Calculated properties

compound  symmetry  system  functional  remark  surface energy [J m⁻²]
Pb3Sn2SeTe4  I4mm  (100) surface, 6.7 Å film  PET-OMAD-S (machine-learned potential)  -  0.47
rock-salt NTi(110) surface  -  17.8 Å film  MACE-MPA-0 (machine-learned potential)  -  2.58
Co3LiNa2O6(100) surface  C2/m, monoclinic  18.9 Å film  PBE  -  0.69
N3Sc2Y(001) surface  Immm, orthorhombic  14.7 Å film  PBE  doubtful: it includes the strain energy of another functional's geometry  2.87